First-principles data

With RPBE, we obtain for C at the Σ11 (113)[1-10] symmetric tilt grain boundary in bcc Mo (one solute atom per 0.99 nm²) (remark: only its sign in r2SCAN was checked against measurements) a change in Griffith work of interfacial separation per solute atom (Rice-Wang, negative if embrittling), solute kept at the site where cleavage finds it of 0.80 eV.